Relaxed structures from a DFT study of these cases:
- an O vacancy with added H near the interface of amorphous Al2O3 on amorphous SiO2
- an O vacancy near the interface of amorphous Al2O3 on amorphous SiO2

They can include metastable forms and reference structures, such as a clean host or a free molecule. Learned potentials proposed many of the starting structures, and made any amorphous part.

A periodic cell (Al52HO147Si35, charge -3), relaxed in r2SCAN:
235
Lattice="11 0 0 0 11 0 0 0 24.3453" pbc="T T T"
Al 2.517 2.918 0.145
Al 2.427 8.427 0.066
Al 5.334 0.96 0.177
O 2.861 6.314 0.178
Si 7.156 7.398 0.212
O 4.252 8.602 0.291
O 1.076 1.94 0.379
Si 8.907 5.12 0.417
O 4.084 2.161 0.515
Al 5.994 4.791 0.584
O 2.529 10.226 0.655
Al 1.05 0.186 0.776
Al 10.528 2.776 0.861
O 7.653 4.336 1.146
O 6.093 6.535 1.147
O 9.4 1.54 1.155
Al 9.86 7.747 1.247
O 8.1 8.31 1.222
O 9.559 6.018 1.642
O 1.88 7.968 1.696
O 5.161 0.169 1.773
O 2.64 3.726 1.762
Al 4.062 9.773 1.752
Al 2.373 6.27 1.924
O 5.429 4.119 2.092
Al 4.17 2.946 2.204
O 10.904 3.529 2.409
O 0.667 10.847 2.499
Al 8.507 1.278 2.578
O 10.521 8.529 2.609
O 5.662 8.576 2.727
Al 7.368 9.114 2.789
O 7.5 10.847 2.807
Al 5.41 6.811 2.879
Al 1.292 9.166 2.896
Al 7.114 4.122 3.034
Al 10.306 5.139 3.019
O 1.159 5.529 2.952
O 7.087 2.282 3.117
Al 1.51 3.686 3.2
O 3.678 6.438 3.173
O 3.083 9.824 3.223
Al 5.927 0.878 3.302
O 4.417 1.994 3.662
O 8.75 4.379 3.725
Al 0.333 0.856 3.919
O 1.651 2.004 3.899
O 6.361 5.675 3.912
O 9.623 1.381 3.957
O 8.314 8.375 4.059
O 10.132 6.283 4.336
Al 10.175 8.014 4.338
O 2.768 4.081 4.421
O 0.967 8.534 4.529
Al 3.841 10.305 4.728
O 5.541 10.825 4.718
Al 3.028 5.768 4.788
Al 3.149 2.359 5.007
Al 9.408 2.388 5.412
O 10.873 3.34 5.442
Al 9.117 5.204 5.384
O 0.24 10.903 5.462
O 2.981 0.562 5.629
O 3.545 8.821 5.646
Al 6.199 5.96 5.754
Al 7.861 8.225 5.791
O 4.391 5.713 5.851
O 7.977 6.398 6.035
Al 1.867 8.328 5.991
O 8.383 3.656 6.118
O 1.979 6.58 6.138
O 6.078 7.768 6.064
O 7.952 10.044 6.13
O 9.807 8.36 6.182
Al 6.478 0.031 6.287
Al 9.674 10.43 6.454
Al 1.578 0.167 6.608
O 9.502 1.244 6.739
O 6.55 1.673 6.665
O 3.497 2.992 6.689
O 10.305 5.499 6.749
Al 4.741 8.527 6.902
O 6.1 4.624 7.045
Al 10.972 3.933 7.066
Al 7.091 3.185 7.194
Al 4.339 4.553 7.304
O 5.599 9.99 7.344
O 1.605 9.522 7.352
O 1.251 1.46 7.744
Al 9.846 6.926 7.657
O 1.53 4.237 7.757
Al 1.846 5.955 7.846
O 10.034 10.499 8.225
Al 10.486 1.31 8.35
Al 2.546 2.807 8.287
O 10.11 3.104 8.418
O 3.532 5.865 8.396
O 3.902 8.707 8.446
O 0.483 6.959 8.511
O 8.793 8.107 8.569
O 8.739 5.672 8.775
O 7.31 3.324 9.016
O 4.251 3.568 8.958
Al 2.369 9.337 8.993
Al 5.563 9.622 9.124
Al 8.863 9.703 9.275
Al 8.95 4.03 9.379
Al 7.734 6.963 9.38
O 6.188 7.784 9.484
O 7.232 10.308 9.472
O 5.036 0.394 9.684
Al 5.755 3.663 9.886
O 1.947 2.702 9.988
O 2.437 10.81 9.957
O 10.836 1.027 10.21
Al 3.668 5.49 10.223
O 1.763 5.459 10.265
Al 0.734 6.918 10.302
O 1.88 8.265 10.351
Al 6.612 0.7 10.514
O 5.526 5.302 10.488
H 4.769 9.242 10.578
Al 1.609 1.183 10.816
O 8.267 1.254 10.908
O 9.704 4.124 10.949
O 9.497 9.883 10.875
Al 4.057 10.668 11.039
O 7.764 6.782 11.141
Si 9.622 0.435 11.21
O 5.906 2.484 11.214
O 3.974 7.028 11.193
Al 5.812 7.054 11.167
O 10.325 7.252 11.197
Al 1.542 3.929 11.303
O 3.324 4.156 11.751
Si 2.945 8.262 11.776
O 5.78 10.92 11.97
O 3.098 0.831 12.073
Si 9.049 7.091 12.134
O 0.965 2.311 12.229
O 7.572 4.038 12.432
Si 9.163 4.309 12.456
O 10.109 0.652 12.745
Si 6.406 3.006 12.697
O 0.878 4.877 12.654
O 1.941 7.332 12.744
O 6.01 7.87 12.751
O 9.27 5.791 13.073
O 8.597 8.269 13.152
Si 10.78 2.009 13.325
Si 3.674 4.006 13.34
Si 6.083 0.253 13.516
O 9.762 3.226 13.47
O 5.277 3.877 13.474
O 6.83 1.703 13.576
Si 1.614 5.969 13.553
Si 3.24 1.034 13.686
Si 7.096 8.454 13.77
O 3.098 2.62 13.999
O 3.014 5.272 14.117
O 6.925 10.048 14.15
O 4.646 0.453 14.237
O 2.128 0.156 14.464
O 0.65 6.401 14.774
O 0.156 1.725 14.871
O 7.033 7.726 15.229
Si 1.069 0.62 15.588
Si 10.966 6.521 16.197
O 0.24 10.374 16.16
O 10.323 7.992 16.449
O 9.787 5.434 16.464
O 1.852 1.299 16.809
Si 6.853 7.839 16.817
O 5.382 7.283 17.21
O 1.118 6.295 17.301
Si 10.681 9.34 17.26
O 7.078 9.416 17.277
O 8.154 1.192 17.601
O 7.78 6.734 17.561
O 1.715 3.746 17.651
Si 8.832 5.534 17.776
O 3.191 8.321 17.893
O 8.184 4.026 17.979
O 9.431 9.972 18.044
Si 1.882 2.22 18.109
Si 7.95 10.585 18.053
Si 1.845 5.238 18.254
O 3.404 5.686 18.262
Si 4.206 7.109 18.273
O 0.712 9 18.443
Si 8.019 2.52 18.602
O 3.314 2.007 18.842
O 9.736 6.088 19.012
Si 2.21 8.994 18.983
O 0.758 1.722 19.186
O 6.537 2.278 19.246
O 2.656 10.507 19.23
O 7.269 10.742 19.522
O 1.092 5.207 19.698
O 9.075 2.422 19.847
O 4.721 7.259 19.813
Si 3.342 0.786 19.914
O 4.843 0.416 20.233
Si 6.356 0.933 20.163
Si 10.664 5.733 20.302
O 2.347 8.103 20.325
Si 0.806 1.41 20.799
O 9.698 4.696 21.072
Si 3.684 7.521 21.055
O 2.39 1.22 21.169
Si 9.586 3.122 21.243
O 10.956 0.131 21.254
O 0.015 6.816 21.408
O 0.105 2.641 21.562
O 6.708 1.269 21.659
O 3.387 6.19 21.897
O 4.358 8.654 21.976
O 9.999 8.982 22.129
O 8.583 2.791 22.449
Si 0.072 7.868 22.636
Si 10.179 10.518 22.567
O 8.733 0.193 22.795
Si 7.746 1.464 22.874
O 1.59 8.346 22.908
O 2.516 4.046 23.21
Si 3.439 5.357 23.296
Si 5.099 9.124 23.316
O 6.521 8.335 23.43
O 5.167 10.697 23.364
O 4.979 4.918 23.57
O 8.061 6.22 23.857
O 10.996 10.551 23.931
O 10.544 7.379 24.073
O 6.866 1.697 24.19
O 10.022 4.144 24.215

A periodic cell (Al52HO147Si35, charge -3), relaxed in r2SCAN:
235
Lattice="11 0 0 0 11 0 0 0 24.3453" pbc="T T T"
Al 2.358 8.468 0.017
Al 5.379 1.034 0.113
Al 2.481 2.909 0.101
O 2.832 6.397 0.149
Si 7.111 7.454 0.241
O 0.991 1.984 0.297
O 4.16 8.774 0.279
O 4.087 2.197 0.435
Si 8.853 5.176 0.421
Al 5.939 4.835 0.591
O 2.328 10.333 0.558
Al 0.811 0.252 0.73
Al 10.479 2.836 0.833
O 6.038 6.58 1.147
O 9.438 1.528 1.177
O 7.606 4.387 1.153
Al 9.845 7.771 1.222
O 8.092 8.344 1.233
O 9.524 6.056 1.646
Al 3.8 10.072 1.586
O 5.134 0.228 1.713
O 2.606 3.666 1.736
O 1.855 8.055 1.671
Al 2.353 6.365 1.897
O 5.386 4.139 2.091
Al 4.155 2.932 2.159
O 10.876 3.573 2.387
O 0.566 10.905 2.49
Al 8.494 1.305 2.583
O 10.51 8.534 2.592
Al 7.405 9.134 2.829
O 7.48 10.876 2.798
O 1.159 5.566 2.902
Al 5.412 6.832 2.894
O 5.79 8.517 2.908
Al 1.23 9.236 2.866
Al 7.095 4.149 3.031
Al 10.286 5.173 3.013
O 7.066 2.309 3.099
O 3.664 6.486 3.128
Al 1.496 3.714 3.159
O 3.021 9.954 3.154
Al 5.912 0.892 3.286
O 4.375 1.995 3.64
O 8.734 4.407 3.732
Al 0.283 0.895 3.941
O 1.586 2.054 3.93
O 6.355 5.672 3.9
O 9.576 1.422 3.987
O 8.388 8.451 4.101
O 10.155 6.302 4.347
Al 10.185 8.038 4.349
O 2.744 4.117 4.393
O 0.941 8.634 4.518
Al 3.007 5.813 4.715
Al 3.813 10.38 4.668
O 5.52 10.858 4.718
Al 3.114 2.401 4.995
Al 9.345 2.436 5.436
Al 9.14 5.216 5.401
O 10.78 3.429 5.491
O 0.207 10.95 5.497
O 2.956 0.613 5.624
O 3.539 8.877 5.562
Al 6.203 5.987 5.728
O 4.382 5.771 5.762
Al 7.871 8.247 5.806
O 7.976 6.42 6.007
O 1.94 6.652 6.02
Al 1.868 8.415 5.964
O 6.093 7.799 6.08
O 8.342 3.706 6.158
O 9.81 8.378 6.228
O 7.909 10.059 6.189
Al 6.422 0.05 6.318
Al 9.635 10.485 6.469
Al 1.563 0.233 6.631
O 6.518 1.71 6.599
O 3.466 3.057 6.69
O 9.452 1.294 6.764
O 10.3 5.566 6.788
Al 4.722 8.565 6.82
O 6.054 4.66 7.005
Al 10.867 3.965 7.148
Al 7.025 3.212 7.205
Al 4.302 4.63 7.231
O 1.692 9.587 7.37
O 5.493 10.039 7.392
O 1.179 1.572 7.699
Al 1.791 6.024 7.694
Al 9.846 6.999 7.67
O 1.453 4.314 7.757
O 3.478 5.974 8.212
O 9.988 10.532 8.234
Al 2.476 2.912 8.26
Al 10.441 1.349 8.367
O 3.928 8.499 8.384
O 10.048 3.134 8.531
O 0.521 7.037 8.501
O 8.759 8.122 8.611
O 8.729 5.647 8.808
O 7.197 3.289 9.003
O 4.098 3.8 8.999
Al 2.58 9.431 8.988
Al 5.535 9.44 9.178
Al 8.775 9.757 9.254
Al 7.766 6.933 9.442
O 7.14 10.41 9.378
Al 8.79 3.993 9.476
O 6.237 7.795 9.642
O 2.547 0.068 9.674
O 5.237 1.521 9.772
O 1.93 2.781 9.967
Al 5.609 3.391 9.991
Al 3.778 5.488 9.952
O 10.952 0.947 10.184
O 1.907 5.532 10.294
Al 0.807 6.955 10.26
Al 6.806 0.888 10.404
O 5.556 5.242 10.432
O 1.965 8.383 10.428
Al 4.254 0.187 10.522
O 8.473 1.37 10.611
Al 1.644 1.241 10.761
O 9.403 9.917 10.866
Si 9.687 0.459 11.146
O 9.266 4.104 11.132
O 4.059 7.001 11.097
O 7.836 6.704 11.196
Al 5.897 6.887 11.241
O 10.402 7.299 11.169
Al 1.691 3.966 11.317
O 6.266 2.834 11.547
Si 2.979 8.024 11.728
O 6.008 0.12 11.818
O 3.132 0.766 11.916
O 3.395 4.013 11.882
Si 9.142 7.104 12.137
O 1.021 2.299 12.206
H 3.544 9.225 12.322
O 0.888 4.904 12.574
O 10.057 0.731 12.695
Si 9.114 4.368 12.703
O 2.069 7.262 12.817
O 6.027 7.766 12.784
Si 6.48 3.138 13.097
O 9.453 5.88 13.131
O 8.625 8.285 13.12
Si 10.84 2.019 13.306
O 7.624 4.219 13.303
Si 6.157 0.271 13.414
Si 3.651 3.877 13.475
Si 3.259 0.892 13.552
O 9.94 3.296 13.561
Si 1.604 5.891 13.587
O 6.827 1.701 13.809
O 5.217 3.866 13.814
Si 7.127 8.427 13.754
O 4.655 0.265 14.03
O 3.1 2.433 14.019
O 6.943 10.023 14.042
O 2.899 5.11 14.236
O 2.133 10.994 14.306
O 0.235 1.632 14.823
O 0.637 6.416 14.756
O 7.076 7.746 15.239
Si 1.158 0.515 15.494
O 0.304 10.314 16.123
Si 10.978 6.484 16.197
O 9.777 5.42 16.435
O 10.366 7.956 16.49
O 2.009 1.204 16.673
Si 6.859 7.82 16.825
O 5.395 7.217 17.197
O 1.138 6.173 17.268
Si 10.707 9.333 17.251
O 7.057 9.395 17.31
O 8.148 1.17 17.54
O 1.667 3.617 17.641
O 7.805 6.736 17.575
Si 8.837 5.513 17.756
O 3.113 8.105 17.803
O 8.172 4.013 17.918
Si 1.906 2.073 18.012
O 9.436 9.97 17.992
Si 7.953 10.579 18.036
Si 1.857 5.113 18.227
O 3.432 5.531 18.232
Si 4.2 6.978 18.233
Si 8.013 2.507 18.526
O 0.734 9.051 18.454
O 3.303 1.945 18.827
Si 2.26 8.927 18.892
O 0.764 1.429 19
O 9.753 6.014 19.006
O 2.916 10.382 18.984
O 6.52 2.283 19.148
O 7.303 10.781 19.521
O 1.117 5.143 19.677
Si 3.382 0.665 19.825
O 9.075 2.401 19.767
O 4.689 7.208 19.774
Si 6.373 0.982 20.129
O 4.878 0.434 20.27
Si 10.689 5.656 20.292
O 2.361 8.141 20.298
Si 0.774 1.231 20.636
O 2.321 0.903 21.041
Si 3.682 7.53 21.028
O 9.732 4.615 21.076
O 10.754 0.126 21.187
Si 9.696 3.026 21.151
O 0.261 2.612 21.28
O 0.044 6.738 21.401
O 6.742 1.464 21.587
O 3.352 6.215 21.879
O 4.369 8.658 21.954
O 9.957 8.894 22.049
O 8.884 2.538 22.444
Si 10.029 10.436 22.492
Si 0.055 7.829 22.595
O 8.521 10.975 22.717
Si 7.78 1.407 22.815
O 1.55 8.377 22.85
O 2.464 4.097 23.217
Si 3.399 5.399 23.287
Si 5.062 9.198 23.298
O 5.16 10.774 23.295
O 6.467 8.4 23.477
O 4.936 4.965 23.57
O 8.015 6.283 23.869
O 10.822 10.547 23.868
O 6.934 1.72 24.139
O 10.546 7.379 24.057
O 9.943 4.191 24.197

A periodic cell (Al52HO147Si35, charge -2, net moment 1 μB), relaxed in r2SCAN:
235
Lattice="11 0 0 0 11 0 0 0 24.3453" pbc="T T T"
Al 2.496 2.911 0.142
Al 2.39 8.415 0.054
Al 5.355 0.998 0.153
O 2.861 6.356 0.194
Si 7.128 7.42 0.261
O 4.199 8.698 0.343
O 1.035 1.955 0.358
Si 8.882 5.145 0.428
O 4.078 2.167 0.499
Al 5.976 4.816 0.605
O 2.403 10.29 0.596
Al 0.902 0.214 0.767
Al 10.505 2.802 0.86
O 9.424 1.528 1.178
O 7.634 4.349 1.155
O 6.063 6.549 1.183
Al 9.851 7.756 1.254
O 8.096 8.316 1.256
Al 3.856 9.988 1.639
O 9.54 6.032 1.654
O 1.871 8.008 1.703
O 5.144 0.189 1.75
O 2.628 3.7 1.762
Al 2.378 6.319 1.948
O 5.417 4.115 2.098
Al 4.162 2.942 2.194
O 10.896 3.535 2.412
O 0.616 10.858 2.507
Al 8.505 1.275 2.589
O 10.522 8.52 2.622
O 7.496 10.843 2.806
O 1.157 5.536 2.922
Al 5.422 6.795 2.935
O 5.781 8.492 2.92
Al 7.407 9.101 2.85
Al 1.259 9.184 2.903
Al 7.115 4.117 3.037
Al 10.302 5.144 3.015
O 7.079 2.279 3.111
Al 1.507 3.693 3.192
O 3.676 6.446 3.202
O 3.057 9.879 3.193
Al 5.925 0.868 3.294
O 4.409 1.986 3.647
O 8.748 4.387 3.721
Al 0.316 0.871 3.931
O 1.643 2.006 3.893
O 6.357 5.626 3.939
O 9.603 1.379 3.978
O 8.384 8.38 4.1
O 2.76 4.085 4.419
O 10.165 6.262 4.353
Al 10.2 7.993 4.363
O 0.986 8.529 4.534
Al 3.855 10.293 4.704
O 5.545 10.832 4.715
Al 3.04 5.76 4.815
Al 3.142 2.349 4.996
Al 9.41 2.369 5.444
Al 9.139 5.185 5.393
O 10.874 3.321 5.451
O 0.237 10.895 5.458
O 2.979 0.543 5.606
O 3.565 8.803 5.611
Al 6.22 5.944 5.775
Al 7.889 8.208 5.818
O 4.407 5.709 5.864
O 7.999 6.382 6.035
Al 1.889 8.32 5.995
O 8.386 3.645 6.114
O 6.105 7.748 6.092
O 7.965 10.029 6.142
O 2 6.576 6.163
O 9.84 8.346 6.206
Al 6.489 0.019 6.285
Al 9.687 10.41 6.474
Al 1.583 0.156 6.596
O 6.579 1.664 6.638
O 3.505 2.976 6.667
O 9.509 1.222 6.761
O 10.322 5.482 6.762
Al 4.752 8.52 6.886
O 6.112 4.604 7.041
Al 10.994 3.918 7.074
Al 7.104 3.17 7.202
Al 4.353 4.529 7.309
O 1.626 9.516 7.339
O 5.595 9.986 7.334
O 1.267 1.447 7.733
O 1.555 4.22 7.749
Al 9.867 6.91 7.674
Al 1.863 5.937 7.886
O 10.062 10.477 8.235
Al 2.571 2.788 8.283
Al 10.508 1.295 8.364
O 10.125 3.09 8.418
O 3.555 5.831 8.41
O 3.9 8.672 8.417
O 0.501 6.962 8.518
O 8.796 8.096 8.56
O 8.749 5.662 8.778
O 4.284 3.51 8.923
O 7.326 3.313 9.013
Al 2.389 9.333 8.988
Al 5.582 9.612 9.116
Al 8.88 9.688 9.281
Al 8.966 4.018 9.383
Al 7.745 6.955 9.386
O 6.199 7.777 9.478
O 7.249 10.299 9.454
O 5.056 0.384 9.667
Al 5.763 3.649 9.88
O 2.458 10.814 9.934
O 1.958 2.696 9.977
O 10.856 1.012 10.209
O 1.766 5.46 10.243
Al 3.675 5.495 10.246
Al 0.746 6.926 10.32
O 1.896 8.27 10.343
Al 6.628 0.692 10.505
O 5.531 5.292 10.473
H 4.755 9.233 10.551
Al 1.627 1.179 10.816
O 8.287 1.247 10.884
O 9.739 4.118 10.941
O 9.506 9.873 10.88
Al 4.074 10.67 11.026
O 7.765 6.773 11.143
Si 9.636 0.427 11.21
O 5.917 2.469 11.201
O 3.986 7.029 11.195
Al 5.824 7.049 11.169
O 10.317 7.252 11.184
Al 1.54 3.924 11.29
O 3.33 4.164 11.726
Si 2.956 8.266 11.778
O 5.791 10.91 11.956
O 3.105 0.823 12.06
Si 9.052 7.086 12.137
O 0.975 2.308 12.22
O 7.592 4.025 12.391
Si 9.183 4.302 12.446
O 0.884 4.875 12.639
O 10.121 0.648 12.741
Si 6.423 3.003 12.68
O 1.928 7.323 12.71
O 6.016 7.871 12.747
O 9.28 5.782 13.067
O 8.6 8.259 13.157
Si 10.793 2.005 13.323
Si 3.69 4.012 13.318
O 5.294 3.885 13.443
Si 6.094 0.251 13.504
O 9.772 3.219 13.464
Si 1.618 5.966 13.541
O 6.843 1.7 13.558
Si 3.25 1.036 13.676
Si 7.098 8.453 13.773
O 3.115 2.626 13.973
O 3.027 5.279 14.091
O 6.936 10.05 14.14
O 4.657 0.455 14.22
O 2.14 0.163 14.459
O 0.663 6.4 14.765
O 0.169 1.724 14.868
O 7.02 7.735 15.234
Si 1.083 0.62 15.589
Si 10.978 6.523 16.19
O 0.259 10.374 16.164
O 10.333 7.994 16.439
O 9.8 5.435 16.454
O 1.865 1.306 16.807
Si 6.855 7.845 16.825
O 5.39 7.287 17.237
O 1.132 6.296 17.293
Si 10.685 9.339 17.257
O 7.079 9.421 17.29
O 8.155 1.193 17.59
O 7.791 6.738 17.551
O 1.715 3.749 17.658
Si 8.841 5.536 17.763
O 3.193 8.32 17.91
O 8.192 4.029 17.967
O 9.436 9.977 18.038
Si 1.883 2.221 18.11
Si 7.957 10.591 18.055
Si 1.853 5.242 18.254
O 3.412 5.689 18.281
Si 4.211 7.113 18.293
O 0.705 8.988 18.447
Si 8.015 2.524 18.583
O 3.311 2.013 18.851
O 9.741 6.089 19.002
Si 2.202 8.994 18.988
O 0.756 1.714 19.184
O 6.526 2.288 19.217
O 2.638 10.511 19.228
O 7.284 10.766 19.532
O 1.099 5.219 19.7
O 9.064 2.419 19.838
O 4.715 7.272 19.84
Si 3.337 0.782 19.91
Si 6.343 0.951 20.144
O 4.84 0.402 20.213
Si 10.666 5.734 20.291
O 2.338 8.118 20.342
Si 0.802 1.396 20.794
O 9.704 4.693 21.06
Si 3.669 7.529 21.069
O 2.386 1.209 21.173
Si 9.589 3.12 21.223
O 10.952 0.118 21.259
O 0.003 6.808 21.412
O 6.653 1.337 21.645
O 0.1 2.628 21.557
O 3.368 6.199 21.915
O 4.325 8.645 22.03
O 9.952 8.967 22.108
O 8.591 2.798 22.439
Si 10.121 10.506 22.534
Si 0.034 7.869 22.627
O 8.673 0.19 22.721
Si 7.725 1.487 22.832
O 1.546 8.36 22.909
O 2.488 4.073 23.241
Si 3.421 5.375 23.312
Si 5.066 9.156 23.349
O 5.141 10.729 23.361
O 6.48 8.366 23.5
O 4.957 4.931 23.599
O 8.016 6.242 23.886
O 10.873 10.534 23.938
O 10.512 7.385 24.073
O 6.887 1.717 24.18
O 9.989 4.165 24.222

A periodic cell (Al52HO147Si35, charge -2, net moment 1 μB), relaxed in r2SCAN:
235
Lattice="11 0 0 0 11 0 0 0 24.3453" pbc="T T T"
Al 2.355 8.483 0.026
Al 5.373 1.037 0.117
Al 2.477 2.915 0.116
O 2.845 6.385 0.175
O 0.993 1.985 0.313
Si 7.109 7.459 0.251
O 4.157 8.777 0.297
Si 8.855 5.184 0.425
O 4.077 2.192 0.455
Al 5.944 4.847 0.599
O 2.333 10.348 0.567
Al 0.809 0.255 0.743
Al 10.477 2.84 0.839
O 7.605 4.389 1.15
O 9.434 1.535 1.183
O 6.036 6.584 1.16
Al 9.843 7.777 1.232
O 8.089 8.347 1.243
Al 3.802 10.079 1.589
O 5.134 0.233 1.721
O 2.603 3.671 1.748
O 9.515 6.063 1.654
O 1.856 8.064 1.678
Al 2.354 6.376 1.911
O 5.388 4.135 2.088
Al 4.149 2.941 2.168
O 10.877 3.575 2.393
O 0.569 10.908 2.501
Al 8.49 1.308 2.586
O 10.512 8.541 2.601
Al 7.406 9.135 2.838
O 7.479 10.877 2.801
O 1.156 5.571 2.901
Al 5.409 6.834 2.907
O 5.791 8.517 2.916
Al 1.232 9.24 2.877
Al 7.097 4.151 3.026
Al 10.283 5.175 3.012
O 7.06 2.311 3.098
O 3.661 6.492 3.146
Al 1.492 3.721 3.17
O 3.025 9.958 3.156
Al 5.911 0.892 3.292
O 4.374 1.999 3.639
O 8.73 4.413 3.722
Al 0.282 0.902 3.947
O 1.59 2.056 3.929
O 6.348 5.665 3.902
O 9.573 1.418 3.989
O 8.392 8.445 4.099
O 10.16 6.298 4.348
O 2.742 4.123 4.4
Al 10.191 8.032 4.356
O 0.952 8.624 4.524
Al 3.01 5.814 4.739
Al 3.815 10.373 4.672
O 5.518 10.855 4.715
Al 3.112 2.399 4.999
Al 9.349 2.428 5.44
Al 9.143 5.212 5.4
O 10.783 3.425 5.477
O 0.206 10.942 5.491
O 2.95 0.604 5.618
O 3.544 8.866 5.553
Al 6.208 5.983 5.733
O 4.386 5.78 5.779
Al 7.88 8.242 5.807
O 7.981 6.415 6.005
O 1.95 6.65 6.045
Al 1.877 8.409 5.974
O 8.34 3.701 6.138
O 6.102 7.797 6.068
O 9.815 8.38 6.22
O 7.913 10.057 6.176
Al 6.426 0.042 6.317
Al 9.637 10.477 6.473
Al 1.56 0.223 6.63
O 6.529 1.707 6.561
O 3.477 3.046 6.682
O 9.456 1.286 6.762
O 10.302 5.557 6.783
Al 4.729 8.556 6.811
O 6.056 4.646 6.992
Al 10.883 3.96 7.135
Al 7.032 3.202 7.191
Al 4.307 4.625 7.247
O 1.7 9.584 7.367
O 5.496 10.031 7.385
O 1.179 1.569 7.683
O 1.47 4.306 7.735
Al 1.807 6.017 7.731
Al 9.844 6.981 7.68
O 3.491 5.953 8.242
O 9.989 10.524 8.231
Al 2.482 2.9 8.253
Al 10.445 1.343 8.369
O 3.925 8.479 8.359
O 10.057 3.132 8.512
O 0.521 7.043 8.494
O 8.745 8.122 8.589
O 8.736 5.652 8.798
O 7.212 3.283 8.981
O 4.102 3.772 8.989
Al 2.608 9.436 8.99
Al 5.54 9.43 9.176
Al 8.771 9.753 9.253
Al 7.769 6.933 9.443
O 7.135 10.407 9.38
Al 8.802 3.993 9.462
O 2.558 0.081 9.648
O 6.231 7.779 9.631
O 5.24 1.506 9.743
O 1.916 2.779 9.949
Al 5.621 3.376 9.966
Al 3.765 5.44 9.996
O 10.962 0.931 10.173
O 1.87 5.527 10.268
Al 0.801 6.97 10.26
Al 6.809 0.903 10.411
O 5.561 5.216 10.43
O 1.976 8.386 10.413
Al 4.262 0.184 10.519
O 8.49 1.357 10.585
Al 1.65 1.239 10.751
O 9.408 9.905 10.86
Si 9.697 0.446 11.138
O 9.305 4.106 11.108
O 4.051 6.971 11.104
O 10.384 7.307 11.148
O 7.832 6.694 11.191
Al 5.894 6.867 11.237
Al 1.656 3.962 11.299
O 6.308 2.789 11.5
Si 2.981 8.016 11.721
O 5.978 0.114 11.801
O 3.387 4.046 11.816
O 3.125 0.758 11.903
Si 9.136 7.105 12.133
O 1.015 2.3 12.189
H 3.556 9.208 12.322
O 0.884 4.896 12.572
O 10.066 0.722 12.685
Si 9.133 4.369 12.679
O 2.029 7.267 12.783
O 6.02 7.753 12.775
Si 6.5 3.126 13.051
O 9.465 5.88 13.118
O 8.614 8.28 13.114
O 7.63 4.221 13.245
Si 10.84 2.014 13.299
Si 6.147 0.269 13.4
Si 3.659 3.898 13.415
Si 3.254 0.909 13.54
O 9.935 3.289 13.546
Si 1.601 5.895 13.574
O 5.227 3.866 13.73
Si 7.114 8.419 13.749
O 6.838 1.695 13.776
O 4.651 0.29 14.024
O 3.097 2.462 13.965
O 6.927 10.018 14.022
O 2.927 5.136 14.183
O 2.136 0.017 14.308
O 0.232 1.635 14.817
O 0.651 6.404 14.761
O 7.061 7.749 15.236
Si 1.157 0.524 15.498
O 0.312 10.316 16.127
Si 10.985 6.484 16.2
O 9.785 5.419 16.439
O 10.37 7.958 16.48
O 1.997 1.22 16.681
Si 6.858 7.824 16.825
O 5.398 7.222 17.213
Si 10.708 9.332 17.249
O 1.141 6.183 17.277
O 7.058 9.4 17.308
O 8.147 1.175 17.548
O 7.81 6.74 17.567
O 1.661 3.627 17.659
Si 8.839 5.516 17.756
O 3.119 8.117 17.823
O 8.176 4.016 17.927
Si 1.9 2.082 18.025
O 9.438 9.974 17.988
Si 7.954 10.581 18.037
Si 1.856 5.123 18.239
O 3.431 5.54 18.249
Si 4.201 6.984 18.246
Si 8.011 2.51 18.534
O 0.726 9.041 18.459
O 3.301 1.948 18.834
Si 2.249 8.928 18.906
O 0.763 1.441 19.023
O 9.75 6.021 19.01
O 2.889 10.388 19.014
O 6.521 2.286 19.162
O 7.303 10.78 19.524
O 1.115 5.158 19.691
Si 3.376 0.673 19.836
O 9.072 2.403 19.779
O 4.687 7.21 19.793
Si 6.37 0.978 20.13
O 4.874 0.431 20.273
Si 10.684 5.667 20.295
O 2.352 8.138 20.313
Si 0.776 1.245 20.657
Si 3.675 7.53 21.036
O 2.327 0.93 21.062
O 9.727 4.626 21.083
O 10.77 0.131 21.224
Si 9.687 3.038 21.158
O 0.248 2.618 21.308
O 0.033 6.747 21.412
O 6.732 1.447 21.597
O 3.354 6.22 21.902
O 4.354 8.656 21.974
O 9.944 8.902 22.074
O 8.859 2.566 22.451
Si 10.03 10.443 22.516
Si 0.044 7.832 22.605
Si 7.771 1.421 22.821
O 8.528 10.998 22.751
O 1.541 8.377 22.87
O 2.466 4.096 23.232
Si 3.401 5.397 23.3
Si 5.054 9.199 23.307
O 5.147 10.774 23.313
O 6.46 8.406 23.496
O 4.937 4.953 23.585
O 8.004 6.285 23.877
O 10.814 10.533 23.902
O 6.918 1.738 24.145
O 10.537 7.377 24.069
O 9.948 4.199 24.209
